Simulation summary

Q: What does PBEsol give for the band of the skeletal bend at CH bonded to two C and Ir (the 2nd highest in wavenumber of 3 such; 2 modes per cell) at the reacting site before the step C5H5* + H* → CpH (earlier: CpH dissociates at a bond to H) on bare Ir(111) (1.0 nm² cell) (remark: such values missed their lab check in r2SCAN+rVV10)?
A: The intensity-weighted ⟨ν̃_harm⟩ is 615 cm-1.

Task: estimate the r2SCAN on r2SCAN+rVV10 geometries result for a C atom (in C3H9O4Si; bonded to 3 H and C) of the adsorbed product of the step O-SiHMe(OEt)* + O3 → O-SiMe(OEt)(OOOH)* (earlier: SiHMe(OEt)2 binds at O-H and loses OEt as EtOH) on SiO2(101) (α-cristobalite, single SiOH: 4.9 nm⁻²) (surface concentration Γ = 0.61 nm⁻²) (remark: the product may have lower forms).
Answer: ground-state q_Bader(C) 0.01 e, atoms-in-molecules (AIM) charge on C with the core vacancy present and its charge counted -1.08 e and Bader electron gain ΔN of the adsorbate in response to core ionization (overestimates the transferred charge) 0.06

Q: What does r²SCAN give for nitrogen incorporated in place of oxygen in an amorphous oxide of In, Ga and Zn in the atomic ratio 2:3:1 (parent site O, CN = 4: Ga (1.98 Å), In (2.14, 2.20, 2.28 Å)) (remark: a learned potential made the glass; not checked against measurements, and a related check on crystals missed; one site in one model)?
A: The transition level ε(+/-) measured from the VBM is 0.95 eV.

Task: estimate the HSE06 ΔSCF result for an Al atom (bonded to 4 O at 1.73 to 1.82 Å; 3.0 Å from the defect's centre; 5.4 Å into the amorphous Al2O3 from the interface) at In on Al's site (charge 0; 5.1 Å into the amorphous Al2O3 from the interface) in a stack of amorphous Al2O3 on amorphous InGaZnO4 (remark: atoms' shifts narrowly missed their lab check; one small model of the interface; the frozen core made Al's shifts 12% off in test molecules).
Answer: defect-induced shift in the Al 2p binding energy of the same atom 0.40 eV

Q: What does r²SCAN give for Nb migration by the interstitial mechanism in WSi2 [I4/mmm] (remark: not checked against measurements; may not be converged with the cell's size)?
A: The solution energy at the highest saddle point, relative to bulk Nb is 9.76 eV.

Task: estimate the CCSD(T)//ωB97X-D3(BJ) result for the gas-phase dissociative ionization e⁻ + WO2Et2 → WO2Et + C2H5⁺ + 2 e⁻ (remark: not checked against measurements).
Answer: 0 K thermochemical limit for the reaction 11.30 eV

Q: What does detailed balance with unit sticking on rev-vdW-DF2 give for HBr adsorbed on the (131) surface of C54-phase TiSi2 with mixed Si/Ti termination (lattice parameters a < b < c) (remark: this method missed its lab check on binding energies; some starts fell apart, so it may be short-lived)?
A: The log10 of the thermal desorption rate constant k_des in s⁻¹ at 200 °C is 7.7, the log10 of the thermal desorption rate constant k_des in s⁻¹ at 300 °C is 8.8 and the log10 of the thermal desorption rate constant k_des in s⁻¹ at 400 °C is 9.6.

Q: What does transition-state theory on rev-vdW-DF2//r2SCAN+rVV10 give for the ligand transfer Cl* + CF3COOH → CF3COO* + HCl, which hands CF3COO to a top Hf atom (originally bonded to 4 O and 3 Cl) on chlorinated monoclinic HfO2(-111) surface at a Cl coverage of 9.2 nm⁻² (in-plane supercell area: 1.31 nm2) (remark: r2SCAN+rVV10 missed its lab check on barriers; a lower path may exist; includes the strain of a crowded layer)?
A: The base-10 logarithm of the forward rate per unoccupied site in s⁻¹, from the gas at 1 Torr, 150 °C is -9.7, the base-10 logarithm of the forward rate per unoccupied site in s⁻¹, from the gas at 1 Torr, 250 °C is -7.8, the base-10 logarithm of the forward rate per unoccupied site in s⁻¹, from the gas at 1 Torr, 350 °C is -6.6, the log10 of the unimolecular rate constant in s⁻¹ at 150 °C, adsorbed state to transition state is -2.7, the log10 of the unimolecular rate constant in s⁻¹ at 250 °C, adsorbed state to transition state is 0.0 and the log10 of the unimolecular rate constant in s⁻¹ at 350 °C, adsorbed state to transition state is 1.9.

Task: estimate the r²SCAN result for a Zn atom (bonded to 5 O; to 4 O without the defect; 3.57 Å from the defect) at an O vacancy (charge 0; the missing O was bonded to 1 Ga and 2 Zn; nearest metals Zn at 1.6 Å, Zn at 1.6 Å, Ga at 1.6 Å, Zn at 3.2 Å and Zn at 3.4 Å) in amorphous GaZnO_x (Ga/Zn = 1/5) (remark: such values missed their lab check; a learned potential made the glass).
Answer: zinc-67 quadrupolar coupling C_Q -21.8 MHz and quadrupole asymmetry parameter η 0.57

Q: What does r2SCAN+rVV10 give for single Ca atom on suspended single-layer InSe with one V_Se in the top face (adsorbed state reached from the upper face, periodic substrate layer of 63 atoms)?
A: The highest occupied level relative to vacuum on the atom side is -4.50 eV and the energy of the lowest unoccupied state referenced to the atom-side vacuum level is -3.39 eV.

Q: What does r²SCAN give for W migration by the interstitial mechanism in ZrSiO4 [I41/amd] (path: the lowest for long-range travel along one line, charge +2) (remark: a change of spin could lower the barrier; the supercell may bias an open shell's anisotropy; not checked against measurements)?
A: The ∂Em/∂ε_biax in the (001) plane, tensile strain positive is -151 meV/%, the minimum strain derivative of the migration barrier over orientations, uniaxial stress along [100] (tensile strain positive) is -79 meV/% and the maximum strain derivative of the migration barrier over orientations, uniaxial stress along [100] (tensile strain positive) is -65 meV/%.

Q: What does r²SCAN give for Y diffusion by exchange with a vacancy in RhAl [Pm-3m, #221] (Al-site substitutional–vacancy pair, vacancy also on the Al site)?
A: The net Bader charge of the Y atom in the transition state is 1.56 e, the magnetic moment of Y at the transition state is 0 μ_B, the transition-state relaxation volume is 13.6 Å³, the minimum Y-Rh distance at the transition state is 2.66 Å and the minimum Y-Al distance at the transition state is 3.02 Å.

Q: What does ωB97M-V/SMD//B3LYP-D4 give for the aqueous cleavage of the Si-C bond of Si(OSiH3)(OH)2-CH3 (a cluster model of a low-k organosilicate) by NH2O⁻ (3 further explicit waters, etchant at 1 mol/L, associative path) (remark: this method missed its lab check; B3LYP-D4 and ωB97M-V disagree, so the saddle may be misplaced)?
A: The ΔG‡(25 °C, largest rise from reactants or any earlier minimum) is 146.8 kJ/mol, the log10 of the reaction rate per bond in 1/s from the Eyring equation at 25 °C with 1 M etchant is -12.9 and the Eyring log(k2/M⁻¹ s⁻¹) per bond at 25 °C and infinite dilution is -9.0.

Q: What does r2SCAN+rVV10 give for a short-circuited capacitor of tetragonal P4mm PbZr0.5Ti0.5O3(001) with O-terminated IrO2(101) electrodes (11 cation planes thick, ending in (Zr,Ti)O2, ordered alloy, rutile IrO2 strained to fit the film, abrupt single-domain model) (remark: not checked against measurements)?
A: The mean bulk cation–anion polar displacement along the out-of-plane direction is 0.42 Å.

Q: What does ωB97X-D3(BJ) give for the first-order saddle point on the gas-phase ligand-exchange pathway from Sn(CH3)4 + GeH4 to SnH(CH3)3 + GeH3CH3 (singlet PES)?
A: The bond-breaking Sn···C distance is 2.61 Å, the MBO of the breaking Sn–C bond is 0.36, the bond-breaking Ge···H distance is 1.68 Å, the MBO of the breaking Ge–H bond is 0.50, the Sn···H separation in the nascent bond is 1.90 Å and the Mayer bond order of the incipient Sn···H bond is 0.38.

Q: What does r²SCAN give for perfect-lattice fcc Cu (tension normal to (410) at 0 K, lateral lattice fixed, no shear, smallest cell so no slip is possible, tensile stress positive)?
A: The normal stress σ at a strain of 18% is 21.6 GPa, the normal stress σ at a strain of 21% is 22.9 GPa, the normal stress σ at a strain of 24% is 23.9 GPa, the normal stress σ at a strain of 27% is 24.5 GPa, the normal stress σ at a strain of 30% is 24.9 GPa and the normal stress σ at a strain of 33% is 25.0 GPa.

Q: What does HSE06 on r2SCAN geometries give for P4̅m2 InAlP2 with Si at 6.8×10²⁰ cm⁻³ on 3.12% of P sites (ordered alloy, neutral dopants in a periodic supercell, undoped r2SCAN lattice parameters, without SOC) (remark: not checked against measurements)?
A: The dopant-induced CB edge shift (host-core reference) is 0.014 eV, the retained spectral weight at the conduction band minimum (CBM) is 99 %, the Si contribution to the conduction band minimum is 0.7 % and the conduction-band-edge spin splitting ΔEc (minority − majority) is 0.013 eV.

Q: What does HSE06 give for C incorporated on the P sublattice (CP) in ordered Ga0.75Al0.25P [P-43m, #215] (chemically ordered alloy) (remark: not checked against measurements)?
A: The highest stable charge q is 0.00 e and the lowest thermodynamically stable charge state is -1 e.

Task: estimate the rev-vdW-DF2 result for the reaction Ru(chd)(CO)3* → Ru(CO)3* + chd* on Ru(10-15) precovered with 11.8 H per nm² (1.69 nm² cell, chd: 1,3-cyclohexadiene) (remark: DFT didn't follow the whole path).
Answer: Ru-C bond length in the transition state (breaking bond) 3.37 Å, abs(ν_imag) at the TS, rigid slab 66 cm-1, net charge on the adsorbate at the saddle point (Bader partitioning) -1.18 e and ZPE difference between transition state and initial state -0.12 eV

Q: What does r²SCAN give for a Ga atom (bonded to 5 O at 1.88 to 2.06 Å) in amorphous InGaO_x (In/Ga = 1/2) (pristine, quenched model 7) (remark: such values missed their lab check; a learned potential made the glass)?
A: The C_Q(⁷¹Ga) is 15.6 MHz and the quadrupole asymmetry parameter η is 0.56.

Task: estimate the LDA on PBEsol geometries result for the amorphous phase of Ti24W36N40 (melt-and-quench method) (remark: its elements have begun to separate, so it may depend on the cell's size; a learned potential made the glass).
Answer: Fermi-level density of states 0.46 states/(eV atom)

Q: What does PBEsol + non-self-consistent spin-orbit coupling on rescaled r2SCAN geometries give for a freestanding 0.69 nm thick membrane with (010) surface orientation, made of PdSi [Pnma, #62] (4-layer slab at 300 K, current in the [100] direction) (remark: not checked against measurements)?
A: The ballistic-limit G/W is 5.13 G₀/nm, the ballistic conductance per unit area is 0.580 ×10¹⁵ S/m², the ballistic conductance per unit area relative to bulk is 0.964 and the bulk-normalized conductivity (CRTA, same τ as bulk) is 0.711.

Task: estimate the transition-state theory on RPBE with r2SCAN+rVV10's prefactor result for an isolated Zn adatom at the A-type step (square microfacet) of Re(0001) (remark: the same calculation in r2SCAN+rVV10 missed its lab check on barriers).
Answer: terrace hopping rate per path at 25 °C 5.1e+10 s⁻¹

Q: What does r2SCAN molecular dynamics give for the recoil ejection of SiO3 from the surface of β-Si3N4(10-10) surface, modified from bare by replacing 2 N with 3 O (6.0 nm⁻²) (kick along the outward normal to the group SiO3 as a whole with ligands that it shared with its neighbours, which has 1 Si-O and 3 O-Si bonds to the surface and whose Si lies 2.42 Å below the highest atom, 1.32 nm² cell at 0 K, one trajectory after a recoil of 29.67 eV, the departing fragment being the kicked atoms with any ligands that hung on them, less any that have broken away)?
A: The fragment magnetic moment from atomic-sphere integration, t = 6.35 fs is 0.00 μ_B, the fragment magnetic moment from atomic-sphere integration, t = 13.17 fs is 0.00 μ_B, the fragment magnetic moment from atomic-sphere integration, t = 20.13 fs is 0.00 μ_B, the fragment magnetic moment from atomic-sphere integration, t = 29.11 fs is 0.00 μ_B, the fragment magnetic moment from atomic-sphere integration, t = 39.53 fs is 0.01 μ_B and the fragment magnetic moment from atomic-sphere integration, t = 53.08 fs is 0.22 μ_B.